Computed values

W at the Σ17 (410)[001] symmetric tilt grain boundary in fcc Cu, substituting for Cu, 1.26 solute atoms per nm² / DFT (r2SCAN) / closest W-Cu approach: 2.62 Å / QTAIM (Bader) atomic charge of the W solute: 0.64 e / increase in normal expansion over the pure, solute-free grain boundary: -0.02 Å